Calculated properties

Compound	Space group	System	Theory	Remark	Result
hydroxylated wurtzite ZnO(0001), with 5.6 bridging OH per nm²	-	surface Zn atom (bonded to 3 O, and to S of the adsorbate; 1.1 Å below the adsorbate-free surface's top heavy atom) beside reacted EtSH (split into C2H5S (on Zn) and H (on O)), coverage 0.92 per nm²	r2SCAN on r2SCAN+rVV10 geometries	the slab has an unscreened polarization field; other products may be lower	initial-state Bader charge of Zn (no core hole) 1.18 e; QTAIM charge of Zn in the presence of the core hole, including the hole's charge 1.72 e
bare NiSi(010), in the setting Pnma, whose b is the shortest axis	-	C atom (bonded to O and Mo, and to Ni of the surface) of intact adsorbed Mo(CO)6, coverage 0.89 per nm²	r2SCAN ΔSCF on r2SCAN+rVV10 geometries	not checked against measurements; the thin slab distorts; the surface is metastable, as it has a lower form; at best metastable, as a reacted form is lower; a bond of the surface opens	chemical shift ΔEb of the C 1s photoelectron line after adding the work function of the surface without adsorbates, taking C attached to O and Mo in gas-phase Mo hexacarbonyl as zero -3.38 eV; initial-state part of the C 1s shift (relative to C bonded to O and Mo in gaseous hexacarbonylmolybdenum, after adding the adsorbate-free surface's work function) 0.22 eV; final-state (screening) part of the C 1s shift (relative to C bonded to O and Mo in gaseous hexacarbonylmolybdenum, after adding the adsorbate-free surface's work function) -3.60 eV
aqueous cleavage of the Si-Si bond of Si(AsH2)(SiH3)(OH)-SiH3 (a cluster model of silicon with arsenic) by water	-	direct pathway with no adduct intermediate, in pure water, 3 extra water molecules treated explicitly	ωB97M-V/SMD//B3LYP-D4	this method missed its lab check	electronic energy of the pre-reaction complex with respect to the separated reactants -32.6 kJ/mol; electronic energy of the first transition state relative to the separated reactants (Si-O forms, Si-Si breaks and H transfer) 58.7 kJ/mol; ΔEel(INT, bond cleaved, new group on the central atom) vs. separated reactants 53.1 kJ/mol; ΔE(TS2, 3 H transfers) relative to separated reactants 56.9 kJ/mol; electronic energy of the product complex relative to the isolated reactants -121.1 kJ/mol
hydroxylated (0001) surface of α-Al2O3 with a bridging OH density of 15.3 nm⁻²	-	Al atom (bonded to 3 F, and to O of the surface) of intact adsorbed AlF3, areal coverage of 0.73 per square nanometer	r2SCAN ΔSCF on r2SCAN+rVV10 geometries	its lab check passed, but had no case like this; its calibration, in a metal, may not carry over	Al 2p3/2 core-level binding energy (CLBE, from the surface's pre-adsorption vacuum level, aligned to one measured peak) 79.50 eV
Ru(0001)-(2×2) with 0.25 ML of O in hcp sites	-	surface Ru atom (bonded to 9 Ru, and to N of the adsorbate; 1.2 Å below the adsorbate-free surface's top heavy atom) beside intact adsorbed NH2, areal coverage of 0.99 per square nanometer	r2SCAN on r2SCAN+rVV10 geometries	-	initial-state Bader charge of Ru (no core hole) 0.18 e; QTAIM charge of Ru in the presence of the core hole, including the hole's charge -0.13 e
monoclinic ZrO2	P21/c	interstitial Ru	r2SCAN	-	nearest-neighbour Ru–O distance, charge state +4 1.91 Å; nearest-neighbour Ru–O distance, charge state +3 1.99 Å; nearest-neighbour Ru–O distance, charge state +2 2.04 Å; nearest-neighbour Ru–O distance, charge state +1 2.07 Å; nearest-neighbour Ru–O distance, charge state 0 2.07 Å; nearest-neighbour Ru–O distance, charge state -2 2.03 Å
isolated neutral Fe–Br atom pair	-	best candidate found for the electronic ground state	scalar-relativistic r2SCAN	-	energy spacing of the two most stable electronic configurations identified at an interatomic distance of 1 Å 0.27 eV; energy spacing of the two most stable electronic configurations identified at an interatomic distance of 1.1 Å 0.32 eV; energy spacing of the two most stable electronic configurations identified at an interatomic distance of 1.2 Å 0.62 eV; energy spacing of the two most stable electronic configurations identified at an interatomic distance of 1.3 Å 0.68 eV; energy spacing of the two most stable electronic configurations identified at an interatomic distance of 1.4 Å 0.75 eV; energy spacing of the two most stable electronic configurations identified at an interatomic distance of 1.5 Å 0.89 eV
perovskite PbTiO3	-	(001) film at +1% biaxial strain, space group Amm2	PBEsol	not checked against measurements	minimum Γ-point optical phonon wavenumber (20-atom cell, without LO/TO splitting) 23 cm⁻¹; ω_max(Γ) (optical modes, 20-atom cell, no LO-TO splitting) 788 cm⁻¹
CH2C(CH2)N(a) → CH2C(CH)N(a) + H(a) on the Al-terminated (001) face of θ-CuAl2	-	-	RPBE//rev-vdW-DF2	the surface itself rearranges	transition-state energy relative to the adsorbed reactant 2.09 eV
hydrogenated amorphous silicon carbonitride (SiCN:H) with 39% H (modelled as Si36N22C28H54)	-	reaction Si-C + HF → Si-F + H-C of one molecule with one Si-C bond, at one 1.91 Å bond picked as typical, with the attacked Si bonded to 1 N and 3 C, and the leaving C to 4 Si at angles of 99°, 102° and 108° to the bond, in the product	r2SCAN+rVV10	the glass is a bond-switching model	separation between the Si under attack and the departing C 3.36 Å; Si–F_mol distance at the attacked Si 1.61 Å; distance between the attacking molecule's fluorine and the transferring hydrogen 2.20 Å; distance d(C–H) between the leaving and transferred atoms 1.09 Å
gaseous IrCp(CO)(PH3)⁺	-	doublet, cation of: carbonyl(cyclopentadienyl)(phosphine)iridium	ωB97X-D3(BJ)	-	shortest Ir–C bond length (central atom to ligand) 1.906 Å; center-to-ligand d_max(Ir–C) 2.252 Å; internuclear separation R(Ir–P) 2.285 Å; angle at Ir between C and the center of the Cp ring 132 deg; θ(C–Ir–P) 94 deg; Cp–Ir–P bond angle 130 deg
bare (001) surface of C54-TiSi2	-	surface Ti atom (bonded to 8 Si, and to P of the adsorbate; level with the adsorbate-free surface's top heavy atom) beside intact adsorbed PH3, areal coverage of 0.64 per square nanometer	r2SCAN ΔSCF on r2SCAN+rVV10 geometries	its lab check passed, but had no case like this; the thin slab distorts; the surface is metastable, as it has a lower form; at best metastable, as a reacted form is lower	XPS chemical shift of Ti 2p3/2 from the substrate component 0.35 eV; initial-state Ti 2p3/2 chemical shift referenced to the substrate signal 0.63 eV; final-state (screening) contribution to the Ti 2p3/2 binding energy shift from the substrate line -0.28 eV
w-Al0.67Sc0.33N(0001) capacitor (Mo(110) electrodes, shorted, V = 0)	-	t = 8 cation layers, ordered zigzag chains of minority cations, bcc Mo strained to film, monodomain, abrupt interfaces	HSE06 band edges on the r2SCAN+rVV10 line-up	this method missed its lab check	Φn (P pointing away from the interface) 1.40 eV; electron injection barrier at the electrode to which the polarization points 1.77 eV; hole barrier Φh at the interface with negative bound polarization charge 2.86 eV; hole barrier height for polarization directed toward the interface 2.49 eV
scandium impurity at the CSL Σ5 (210)[001] symmetric tilt boundary in fcc copper	-	solute coverage of one atom per 0.86 nm²	r2SCAN	only its sign was checked against measurements	change in ideal work of separation per segregant atom, Rice-Wang thermodynamic model, segregant at its most favourable site on either fracture surface (negative if embrittling) 0.19 eV; change in ideal work of separation per area, solute in its most stable free-surface site on either side 0.04 J/m²
a-InGaZnO4 at a low density of 5.53 g/cm³	-	Zn atom (bonded to 4 O; 3.40 Å from the defect) at interstitial H (charge -1; as a hydroxyl; nearest metals Zn at 2.4 Å, In at 2.5 Å, In at 2.5 Å, In at 2.6 Å and Ga at 2.9 Å)	r2SCAN	such values missed their lab check; a learned potential made the glass; it may ionize in a larger cell; metals trap two of the electrons, and in HSE06 such forms are almost never as stable as charge +1	⁶⁷Zn C_Q 23.1 MHz; quadrupolar asymmetry parameter ηQ 0.83
reaction Ta(N(CH3)2)(NH3)* → Ta(N(CH3)2)(NH2)* + H* on N-terminated ε-TaN(10-11)	-	-	RPBE//rev-vdW-DF2	-	transition-state energy relative to the adsorbed reactant 1.01 eV
a-In-Ga-O (cation ratio In:Ga = 2:1)	-	O atom (bonded to 3 In and 1 Ga; 3.95 Å from the defect) at an O vacancy (charge +2; the missing O was bonded to 2 In and 2 Ga; nearest metals Ga at 2.2 Å, In at 2.6 Å, In at 2.7 Å, Ga at 2.7 Å and Ga at 3.4 Å)	HSE06 on r2SCAN geometries	such values missed their lab check; a learned potential made the glass	¹⁷O quadrupole coupling constant (C_Q) -2.75 MHz
monolayer SnTe (SnS type)	-	nonpolar phase at the polar phase's lattice constants, under -2% biaxial strain	r2SCAN+rVV10	not checked against measurements	energy measured from that of the polar phase 1.39 meV per 4-atom cell
gas-phase ion-pair formation e⁻ + Mg(OMe) → Mg⁺ + OCH3⁻ + e⁻	-	-	PBE0-D3(BJ)//ωB97X-D3(BJ)	not checked against measurements	0 K thermochemical threshold energy 8.58 eV
SiOCH, modeled as methylated amorphous SiO2 with 2.8 Si-CH3 and 1.4 OH per nm²	-	reaction [C4H9O3P]H* + RuCp2 → [C4H9O3P]Ru(C5H5)* + CpH (RuCp2 = bis(cyclopentadienyl)ruthenium) at a full inhibitor layer of butylphosphonic acid (bound by BuPO3H2 + OH* → PC4H10O3* + H2O; 0.7 per nm²), in-plane cell area 1.45 nm², pressure of the gas 10 Pa	transition-state theory on r2SCAN+rVV10	not checked against measurements; one patch of a glass that a learned potential made; the slab may have a lower form; with estimated vibrations	log10(net TOF / s⁻¹) at 150 °C, without competing reactions -17.1; log10(net TOF / s⁻¹) at 250 °C, without competing reactions -13.9; log10(net TOF / s⁻¹) at 350 °C, without competing reactions -11.7
HfO2	P21/c	baddeleyite structure, axes a < b < c, β = 100°, in biaxial tension in (100), equal strains in the plane, free along its normal	RPBE	-	mean in-plane true stress σ∥ (biaxial ε = 0.8%) 2.94 GPa; mean in-plane true stress σ∥ (biaxial ε = 1.4%) 4.92 GPa; mean in-plane true stress σ∥ (biaxial ε = 1.7%) 5.81 GPa; mean in-plane true stress σ∥ (biaxial ε = 2%) 6.62 GPa; mean in-plane true stress σ∥ (biaxial ε = 2.5%) 7.81 GPa; mean in-plane true stress σ∥ (biaxial ε = 3%) 8.34 GPa
β-phase Si3N4(0001) with 6.0 NH2 and 6.0 NH per square nanometre and HF adsorbed on it	-	0.67 intact molecules per nm²	HSE06-D3//r2SCAN+rVV10	not checked against measurements	adsorption energy (negative if bound) -0.72 eV
substitutional Hf at the Sc site 0.2 Å below the Al/Sc-terminated Al3Sc(111) surface	-	-	RPBE on rescaled rev-vdW-DF2 geometries	the same calculation in rev-vdW-DF2 missed its lab check on pure metals	Hf_Sc defect formation energy with chemical potentials from solid Hf and solid Sc 0.08 eV; impurity segregation energy, E(this site) − E(same site type 4.9 Å deep) -0.03 eV
gas-phase dissociative ionization e⁻ + Mo(cod)(CO)2 → Mo(cod)(CO) + CO⁺ + 2 e⁻	-	cod: 1,5-cyclooctadiene	r2SCAN-D4//ωB97X-D3(BJ)	not checked against measurements	0 K thermochemical threshold energy 15.98 eV